Calculated properties

## TaWGe2Si2 (C2/m, no. 12)
PET-OMAD-S (machine-learned potential) results
remark: without LO-TO splitting
top zone-centre optical mode: 342 cm^-1

## NiAs-type NiTe (P63/mmc), (10-10) surface, 6.9 Å film
DFT-PBEsol results
mean nearest-neighbour distance: 2.548 Å
extent of the slab's atomic coordinates along the surface normal: 5.543 Å
shortest interatomic distance d_min: 2.497 Å

## FeCoP (Pnma), (001) surface, 6.5 Å film
DFT-PBEsol results
WF: 4.63 eV

## cristobalite-type BAsO4 (I-4, no. 82)
SevenNet-0+D3(BJ) (machine-learned potential) results
ΔH_f: -1.72 eV/atom

## TiWO5 (Cc, no. 9), substitutional Nb impurity at the W site, 1/4 substitution
DFT (r2SCAN) results
M_tot per cell: 1 Bohr magnetons
largest atomic spin magnetic moment: 0.265 Bohr magnetons

## CaAgP (P-62m, no. 189), neutral missing P atom (next to 6 Ag and 3 Ca), cell size N_atoms = 27
DFT-PBE results
average displacement of first-nearest-neighbor atoms away from the defect site: -0.066 Å
maximum host-atom displacement: 0.096 Å

## alpha-quartz SiO2, (0001) surface plane, film thickness 5.5 Å
DFT-PBEsol results
CBM depth below vacuum: 4.74 eV
expt.: SiO2 (phase not stated): electron affinity = 0.9 eV

## corundum-type In2O3 (R-3c), (0001) surface, 14.8 Å film
PBE0@PBE results
calculated E_gap: 3.17 eV
expt.: bulk In2O3 (corundum type, R-3c): band gap = 3.0 eV (approximate)

## CaCd2P2 (P-3m1), (11-20) surface, 6.5 Å film
PBE0@PBE results
CBM depth below vacuum: 3.43 eV

## MgPb4SnSe6 (P2/m, no. 10)
PET-OMAD-S (machine-learned potential) results
mean atomic volume: 26.7 A^3/atom

## Mg2SnSiN4 (C2, no. 5), substitutional Al impurity at the Si site, 1/4 substitution
DFT-PBE results
M_tot per cell: 1 Bohr magnetons
largest atomic spin magnetic moment: 0.173 Bohr magnetons

## Al4N3P (Pm, no. 6), (001) biaxial strain ε_∥ = +1.5%, ordered-cell indexing
DFT-PBE results
unit-cell parameter a: 5.407 Å
b: 3.349 Å
c-axis length: 5.732 Å

## η-AuSn4 (Ccce, no. 68), (001) surface plane, film thickness 9.7 Å
DFT (r2SCAN) results
DOS within ~0.2 eV of E_F: 0.407 states/eV per atom

## HfNi4As2 (P4_2/mnm, no. 136), (001) surface plane, film thickness 7.5 Å
PET-OMat-S (machine-learned potential) results
surface energy per unit area: 1.51 J m⁻²

## PbSnSe2 (P4/nmm, no. 129), (100) surface plane, film thickness 8.7 Å
DFT-PBE results
CBM depth below vacuum: 3.62 eV

## SnGe7 (Cm, no. 8), substitutional As impurity at the Sn site, 1/4 substitution
GFN1-xTB (tight binding) results
calculated energy gap between occupied and unoccupied states: 0.000 eV

## YScTaNbO8 (P2)
DFT (r2SCAN) results
mixing energy relative to YScTa2O8 and YScNb2O8 in the P2 structure: 0.986 meV per atom

## GaSb, (10-10) film, about 11 Å thick, with P for the outermost Sb
DFT-PBEsol results
CBM depth below vacuum: 4.56 eV

## Cd4S2TeSe (Pm, no. 6)
DFT (r2SCAN) results
average distance between Se and its 4 nearest neighbours: 2.666 Å
average distance between Te and its 4 nearest neighbours: 2.804 Å

## HfMoAs4 (Cm, no. 8), (010) surface plane, film thickness 6.7 Å
DFT-PBEsol results
WF: 4.52 eV

## NiSb2O4 (P42/mbc), neutral O vacancy (next to 2 Ni and 1 Sb), 28-atom cell
DFT-PBEsol results
remark: not the ground state; doubtful: the moment doesn't fit the electron count, so bands are partly filled on this k-mesh
M_tot per cell: 7.72 Bohr magnetons
largest atomic spin magnetic moment: 1.509 Bohr magnetons

## SnGe3Se2S2 (Pm, no. 6)
rev-vdW-DF2 results
mean atomic volume: 23.0 A^3/atom

## half-Heusler LuNiSb, (110) surface plane, film thickness 10.9 Å
DFT-PBEsol results
WF: 3.80 eV

## Bi2Sb2Se3Te3, Br substituting for Te (site 2 of 3) in a sheet, 1 in 6
DFT-PBE results
calculated largest spacing between adjacent energy levels near the Fermi level: 0.391 eV
calculated energy gap between occupied and unoccupied states: 0.000 eV

## Cd2SiGeAs4 (I-4, no. 82), neutral missing Ge atom, 32-atom supercell, referenced to the pure elements
DFT (r2SCAN) results
E_f: 3.29 eV

## TaTiO4 (Cmmm, no. 65), (010) surface plane, film thickness 13.6 Å
MACE-MPA-0 (machine-learned potential) results
surface energy per unit area: 0.42 J m⁻²

## TiSi (Cmmm, no. 65), (010) surface plane, film thickness 8.3 Å
DFT-PBEsol results
mean nearest-neighbour distance: 2.618 Å
extent of the slab's atomic coordinates along the surface normal: 6.148 Å
shortest interatomic distance d_min: 2.617 Å

## Mo4SeTe7 (P3m1, no. 156), substitutional W impurity at the Mo site (site 4 of 4), 1/12 substitution
rev-vdW-DF2 results
unit-cell parameter a: 3.506 Å
c-axis length: 27.86 Å
average distance from the dopant site to its 6 nearest neighbors: 2.731 Å
relative change in volume per atom: 0.009 %

## Ba2TiSnO6 (Fm-3m)
DFT-PBE results
unit-cell parameter a: 8.202 Å
D_calc: 6.467 g/cc
mean nearest-neighbour distance: 2.191 Å
average distance between Ba and its 12 nearest neighbours: 2.900 Å

## K2SbNbO6 (Pmm2, no. 25)
DFT-PBEsol results
calculated largest spacing between adjacent energy levels near the Fermi level: 0.683 eV
calculated energy gap between occupied and unoccupied states: 0.683 eV

## CdCl2 (P-3m1, no. 164)
PBE+D3(BJ) results
remark: doubtful
c-axis length: 5.834 Å

## Ag4ClI3 (P3m1), neutral Ag vacancy (site 1 of 4), 32-atom cell, from the pure elements
PBE+D3(BJ) results
E_f: 0.68 eV